Calculated properties

rev-vdW-DF2//r²SCAN+rVV10 gives the reaction SiH4(g) + H* → SiH3* + H2(g) (exchange with a surface group; the molecule's Si atom gives one of its own H atoms to the leaving group, and takes the surface's) at a surface Si atom on H-covered Si(001)-2×1, with one C atom just under the site (2.36 nm² cell) (remark: not checked against measurements) an activation barrier relative to the adsorbed state of 2.26 eV, an apparent barrier referenced to separated reactants of 2.05 eV, a barrier for the back reaction of the adsorbed products of 2.25 eV and an energetic span of the reaction path, desorption included (largest rise from any state to a later one) of 2.26 eV.
r²SCAN gives Ge-doped β-Ga2O3 (C2/m, 8.33% of Ga sites substituted, 3.2×10²¹ cm⁻³) (periodic array of neutral dopants, site beside 4 O, at the undoped r2SCAN lattice, site symmetry m, no spin-orbit coupling) (remark: not checked against measurements; another form is close in energy, and other methods may prefer it; the Fermi level is uncertain) a Fermi energy measured from the bottom of the conduction band of 1.845 eV.
ωB97M-V//ωB97X-D3(BJ) predicts that the gas-phase dissociation GaMe2(OSiH3)⁻ → GaMe(OSiH3)⁻ + CH3 (remark: not checked against measurements) has an energy of dissociation at 0 K of 1.70 eV.
HSE06 on r²SCAN geometries gives the I1 stacking fault on (0001) in silicon in No. 194 (repeated every 48 Å) a computed reference band gap, defect-free bulk of 0.970 eV.
HSE06 gives F on O's site in amorphous InGaZnO4 (cooled at 3 K/ps) (at an O site originally bonded to Ga at 1.88 Å, Zn at 2.02 Å, Zn at 2.10 Å, In at 2.29 Å) (remark: a learned potential made the glass; not checked against measurements; one site in one model; the ion has left its site, so it's more like an interstitial near a neutral vacancy) an E_CBM - E(+/-) of -0.75 eV.
r²SCAN+rVV10 predicts that a free-standing HfO2 slab (parent phase: polar orthorhombic Pca21, orientation: (101), cation layers: 4) (polar axis c, with 3 H2O taken up on each face and 1 × (H⁺ taken off on the positive face and H⁺ added on the negative face) per 36 Å² cell) (remark: the same calculation in HSE06 missed its lab check; sensitive to the arrangement of H; the k-mesh can miss a band edge) has a bulk-referenced ionization potential of the positively polarized surface of 6.80 eV and an ionisation energy I from bulk Ev at the surface with negative bound charge of 5.65 eV.
r²SCAN-D4//ωB97X-D3(BJ) gives the gas-phase dissociation MoCl → Mo + Cl (remark: not checked against measurements) an energy required to break the bond at T = 0 K of 3.77 eV.
RPBE//r²SCAN+rVV10 gives the etch step *NbCl4 + *Cl → NbCl5(g) (the Nb is an adatom, and takes Cl from the terrace) on Nb(110) with 4.9×10¹⁴ cm⁻² Cl adsorbed on the terrace (1.23 nm² cell) (remark: not checked against measurements; its electronic state is in doubt) a reaction energy to the adsorbed product in its lowest form found of 0.15 eV and an E_des (from the most stable adsorbed form found) of 2.73 eV.
HSE06 predicts that wurtzite Al0.75Sc0.25N with Zr on 18.8% of the cation sites and compensating vacancies on 6.25% of the cation sites (stress-free, one quasi-random Al24Sc12Zr9N48 cell) (remark: this method missed its lab check) has a computed bandgap (counting any defect levels) of 3.00 eV.
r²SCAN predicts that Ir-Si divacancy in iridium monosilicide in No. 62 (remark: this method missed its lab check on diffusion in compounds; the perfect crystal would probably distort at 0 K; a lower path may exist; the crystal distorts easily, so it may depend on the cell) has an activation energy for migration along [100] of 1.92 eV, an a-direction migration barrier Em (reference: lowest metastable intermediate on the path) of 1.44 eV, an Em along b of 1.47 eV, a migration energy along b, referenced to the lowest-energy metastable state on the migration path of 1.15 eV, a migration energy Em (∥ c) of 1.92 eV and a diffusion barrier along [001] with the lowest metastable state along the pathway as the energy zero of 1.44 eV.
PBE0-D3(BJ)/SMD//B3LYP-D4 predicts that the aqueous SiH2(OH)-GeH3 + F⁻ reaction (Si–Ge cleavage, SiGe cluster model) (3 further explicit waters, etchant at 1 mol/L, associative path) (remark: this method missed its lab check; the change with temperature is unreliable; rough, as its top isn't a saddle; ωB97M-V's barriers for Ge and SiGe are far above those from measured etch rates) has a decadic logarithm of the Eyring–Polanyi rate per bond in s⁻¹ at 80 °C with etchant at 1 mol dm⁻³ of 4.3.
ωB97M-V//r²SCAN+rVV10 predicts that (benzene)(1,3-cyclohexadiene)ruthenium adsorbed on dried amorphous SiO2, with strained, exposed Si and 1.4 free OH per nm² (coverage 0.69 per nm², intact) (remark: the same calculation in r2SCAN+rVV10 missed its lab check; one small patch, and a learned potential made the glass; the surface is metastable, as it has a lower form) has an adsorbate binding energy Eb (more negative = stronger binding) of -1.22 eV.
r²SCAN+rVV10 predicts that an inhibitor layer of butylphosphonic acid (bound by BuPO3H2 → PC4H10O3* + ½ H2) on bare (110) face of tungsten (1.48 nm² cell, 0.7 molecules per nm²) has a mean oxygen-tungsten bond length to the surface of 2.19 Å, a Bader charge of the largest adsorbed moiety of a molecule, averaged over the molecules of -0.74 e and a change in surface dipole moment per simulation cell from the uninhibited surface (positive when its positive end faces outward) of 0.65 e Å.
r²SCAN+rVV10 predicts that a free-standing Hf0.5Zr0.5O2 slab (parent phase: polar orthorhombic Pca21, orientation: (001), cation layers: 6) (polar axis c, Hf and Zr in alternate planes, with 2 × (O added as a peroxide) on each face per 26 Å² cell, faces named by its polarization as cut) (remark: not checked against measurements; the film left that phase as it relaxed, and what it became depends on the search) has a bond length averaged over cation layer 1 counting inward from the face toward which the polarization points of 2.153 Å, a bond length averaged over cation layer 2 counting inward from the face toward which the polarization points of 2.133 Å, a bond length averaged over cation layer 3 counting inward from the face toward which the polarization points of 2.131 Å, a bond length averaged over cation layer 4 counting inward from the face toward which the polarization points of 2.131 Å, a bond length averaged over cation layer 5 counting inward from the face toward which the polarization points of 2.128 Å and a bond length averaged over cation layer 6 counting inward from the face toward which the polarization points of 2.109 Å.
HSE06 on r²SCAN geometries predicts that an O atom (bonded to 3 In; 3.26 Å from the defect) at an O vacancy (charge 0; the missing O was bonded to 2 In, 1 Ga and 1 Zn; nearest metals In at 1.5 Å, In at 1.7 Å, Ga at 2.3 Å, Zn at 2.9 Å and Ga at 3.4 Å) in amorphous In-Ga-Zn oxide (In:Ga:Zn = 3:1:2) (remark: such values missed their lab check; a learned potential made the glass; includes a lasting rearrangement of the glass) has a C_Q (e²qQ/h) of ¹⁷O of 4.55 MHz.
scalar-relativistic PBE0 gives an isolated system of one neutral nitrogen atom and one neutral osmium atom (lowest electronic state found, head-on collision, by centre-of-mass energy) (remark: not checked against measurements) a distance of closest approach r0 at E = 300 eV of 0.663 Å, a distance of closest approach r0 at E = 1000 eV of 0.4636 Å and a distance of closest approach r0 at E = 3000 eV of 0.3128 Å.
LDA predicts that P21/c HfO2 co-doped with 6.25% Nb on the cation sublattice and 3.12% N on the anion sublattice (stress-free, one quasi-random Hf30Nb2O62N2 cell) (remark: not checked against measurements) has a total energy difference with respect to the polar Pca2_1 polymorph of -59.1 meV per formula unit.
PBEsol on r²SCAN geometries predicts that the intrinsic stacking fault on (111) in a random zinc-blende Al0.25In0.75As alloy (without segregation) (remark: the same calculation in r2SCAN missed its lab check) has a fault energy per unit area of 26.4 mJ/m².
HSE06 + a hydrogenic model with r²SCAN's band mass gives Zr on Zn's site in wurtzite ZnO in P63mc (remark: less sure for a partly filled d or f shell; the host's gap may be too narrow) an E(2+/+) - E_VBM of 2.41 eV, an E_CBM - E(2+/+) of 0.13 eV, an E(+/0) - E_VBM of 2.51 eV and an E_CBM - E(+/0) of 0.03 eV.
r²SCAN gives an O atom (neighbours Zn at 1.99 Å (which has 4 O), Ga at 2.03 Å (5 O), In at 2.13 Å (5 O), In at 2.15 Å (5 O)) in amorphous oxide with a metal composition of In:Ga:Zn = 2:1:1 (defect-free, quenched sample 1) (remark: not checked against measurements; a learned potential made the glass) an initial-state O 1s core-level binding energy shift relative to the O average in the defect-free film of 0.39 eV.
RPBE on r²SCAN geometries gives the superlattice extrinsic stacking fault on (111) in TaIr3 in No. 221 (with a shift of 1/3[-1-12] on each of two neighbouring planes) (remark: the same calculation in r2SCAN missed its lab check) a planar fault energy of 54.0 mJ/m².
ωB97M-V//ωB97X-D3(BJ) gives the gas-phase dissociative electron attachment e⁻ + PH2(tBu) → PH2 + tBu⁻ (remark: not checked against measurements) a reaction threshold energy from thermochemistry at 0 K of 2.92 eV.
r²SCAN+rVV10//rev-vdW-DF2 gives the reaction Ir(acac)3* + O* → Ir(CH3C(O)CC(CH3)O)(acac)2* + OH* on Ir(111) (acac: acetylacetonate) (remark: the same calculation in rev-vdW-DF2 missed its lab check; the barrier may be far too high, as the path may not begin at the reactant's lowest pose) an activation energy relative to the separately adsorbed reactants of 1.59 eV.
HSE06 predicts that the F_O defect in a-Ga-Zn-O (Ga/Zn = 2/1) (at an O site originally bonded to Ga at 1.89 Å, Ga at 1.93 Å, Ga at 1.96 Å, Fermi level at the conduction band minimum, against ½F2 and ½O2) (remark: a learned potential made the glass; not checked against measurements; one site in one model) has a formation energy in charge state +1 of -0.52 eV.
r²SCAN+rVV10 predicts that a surface Ru atom (bonded to 9 Ru, and to Hf of the adsorbate; level with the adsorbate-free surface's top heavy atom) beside the adsorbed product of the step Hf(NMe2)4 → Hf(NMe2)3* + NMe2* on adsorbate-free Ru (0001) facet (coverage 0.99 per nm²) (remark: the product may have lower forms) has a min. Ru-Ru bond distance of 2.60 Å, a maximum Ru–Ru bond length of 2.83 Å and a d(Ru–Hf_ads) of 2.61 Å.
a collision-limit estimate on r²SCAN-D4//PBE0-D3(BJ) predicts that the gas-phase reaction Mo(acac)3 → Mo(acac)2 + acac (acac: acetylacetonato) (remark: not checked against measurements) has an upper-limit estimate of log10(k∞ / s⁻¹) at T = 200 °C of -23.1, an upper-limit estimate of log10(k∞ / s⁻¹) at T = 300 °C of -15.3 and an upper-limit estimate of log10(k∞ / s⁻¹) at T = 400 °C of -9.9.
transition-state theory on r²SCAN+rVV10 predicts that bis(cyclopentadienyl)dihydridomolybdenum adsorbed on a full inhibitor layer of aniline (bound by aniline + OH* → C6H6N* + H2O; 4.5 per nm²), less one molecule per cell, on amorphous Al2O3 with 7.2 OH per nm² (1.11 nm² cell) (remark: not checked against measurements; one patch of a glass that a learned potential made; the slab has a lower form; with estimated vibrations) has an Arrhenius activation energy of molecular desorption at 250 °C of 0.56 eV, a log10 of the desorption prefactor of the molecularly adsorbed species in s⁻¹ at 250 °C of 17.0, a log10 k_des (k_des in s⁻¹) for desorption of the intact molecule at 150 °C of 10.3, a log10 k_des (k_des in s⁻¹) for desorption of the intact molecule at 250 °C of 11.6 and a log10 k_des (k_des in s⁻¹) for desorption of the intact molecule at 350 °C of 12.5.
optB88-vdW//rev-vdW-DF2 predicts that the surface dissociation step HfNCl2* + * → HfNCl* + Cl* on Hf/N-terminated HfN(100) (remark: this method puts whole depositions too far uphill; the program warned about an electronic state) has a reaction energy at infinite separation of the adsorbed species of 0.38 eV.
rev-vdW-DF2 gives an interstitial sulfur atom inside an isolated MoS2 monolayer (2H polytype) with both in-plane lattice constants expanded by 2% a most stable charge state for EF at midgap of 0.00 e.
PBE0-D3(BJ)//ωB97X-D3(BJ) gives gaseous In(OiPr)3 (name: triisopropoxoindium) (remark: not checked against measurements) a vertical ionization energy of 8.97 eV, an IP_ad of 8.35 eV, an adiabatic electron affinity (EA_a) of 1.40 eV and an anion VDE of 2.37 eV.
HSE06 predicts that Zn5Sr in No. 62 (r2SCAN structure, axes b < c < a) has a G/A (ballistic) across (111) of 0.387 ×10¹⁵ S/m².
PBEsol ΔSCF on r²SCAN+rVV10 geometries gives a C atom (bonded to H and 2 C; C-C 1.35 to 1.50 Å) of gaseous 1-ethylcyclopentadiene (EtCpH) (isolated molecule) a C 1s BE (vs. E_vac, one-point calibration to experiment) of 289.80 eV and a carbon 1s core-electron binding energy shift (ΔCEBE) from C bonded to 4 H in gaseous CH4 of -1.04 eV.